Pt dopant on the Si lattice site at the Shockley partial with 90° between its line and Burgers vector in elemental silicon (Si) (#227) (Burgers vector 1/6⟨112⟩, line along ⟨110⟩, glide plane (111), core structure: glide set, with the single-period reconstruction, one defect per 15.4 Å of line) was studied in HSE06 on r²SCAN geometries (remark: the same calculation in r2SCAN missed its lab check), where its binding energy to the dislocation (positive if they attract, charge 0) equals 1.67 eV and its binding energy to the dislocation (positive if they attract, charge -1) equals 1.66 eV. Si_C at the Si core of the basal 90° Shockley partial in carborundum (SiC) (#186) (4H polytype, Burgers vector 1/3⟨1-100⟩, line along ⟨11-20⟩, glide plane (0001), core structure: glide set, with the double-period reconstruction, one defect per 12.3 Å of line) was studied in r2SCAN (remark: this method missed its lab check in Si), where its binding energy to the dislocation (positive if they attract, charge 0) equals 2.36 eV and its binding energy to the dislocation (positive if they attract, charge +1) equals 2.74 eV. Zn interstitial at the As-core Lomer dislocation in gallium(III) arsenide (GaAs) (#216) (Burgers vector 1/2⟨110⟩, line along ⟨110⟩, glide plane (001), core structure: 5/7 ring, one defect per 16.0 Å of line) was studied in HSE06 on r²SCAN geometries (remark: the same calculation in r2SCAN missed its lab check in Si; may be much too strong, as the cell's other dislocations add to the shear; the crystal between the cell's cores is strongly sheared), where its binding energy to the dislocation (positive if they attract, Fermi level 0.28 eV above the valence band) equals 0.48 eV and its binding energy to the dislocation (positive if they attract, Fermi level 0.69 eV above the valence band) equals 1.30 eV.